Computed values

| Formula | Space group | Method | Formation energy per atom [eV atom⁻¹] | measured |
|---|---|---|---|---|
| YSbO4 | P2/c | HSE06 | -2.44 | - |
| hafnium nickel beryllium silicide Hf2NiBeSi2 | P-6m2 | r2SCAN | -0.69 | - |
| Li-Ni-Zn compound Li4Ni3Zn3 | R3m | r2SCAN | -0.12 | - |
| AuSbBr4 | C2 | r2SCAN | -0.47 | - |
| Li-Mg-Ga compound LiMg2Ga2 | R-3m | PBEsol | -0.11 | - |
| KHS | P4/nmm | r2SCAN | -0.87 | KHS (R-3m): formation enthalpy -63.2 kcal/mol (298 K) |
| Os-Pt compound Os2Pt | R-3m | r2SCAN | 0.01 | - |
| lithium strontium bismuth bromide LiSrBi2Br | P4/nmm | PBEsol | -0.98 | - |
| barium zinc arsenide Ba2ZnAs2 | Ibam | r2SCAN | -1.17 | - |
| CdZr(BO3)2 | R-3 | r2SCAN | -2.71 | - |
| lutetium molybdenum carbide LuMoC2 | P63/mmc | r2SCAN | -0.37 | - |
| lanthanum actinium fluoride LaAcF6 | Fm-3m | r2SCAN | -4.24 | - |
| palladium thallium hydride PdTl2H4 | I4/mmm | r²SCAN+rVV10 | 0.17 | - |
| SrMgAu | Pnma | r2SCAN | -0.63 | - |
| rhodium beryllium zinc silicide Rh3BeZnSi | P3m1 | r2SCAN | -0.74 | - |
| scandium aluminum silicide ScAl2Si2 | P-3m1 | r2SCAN | -0.32 | - |
| SrBi2O3(TeO3) | Cmc21 | r2SCAN | -1.67 | - |
| Pb2(C2O4)Cl2 | C2/m | r2SCAN | -1.33 | - |
| tantalum oxide Ta7O15 | I-4m2 | r²SCAN+rVV10 | -2.90 | - |
| Li-Y-In compound Li2YIn | Fm-3m | r2SCAN | -0.39 | - |
| barium gold germanide BaAuGe | Fmm2 | r2SCAN | -0.74 | - |
| lithium scandium arsenide LiScAs | Pnma | r2SCAN | -1.08 | - |
| LaBiO2Te | I41/amd | r²SCAN+rVV10 | -2.18 | - |
| monolithium phosphate | Fdd2 | PBEsol | -1.86 | LiH2PO4 (Pna21): formation enthalpy -1586.6 kJ/mol (298 K) |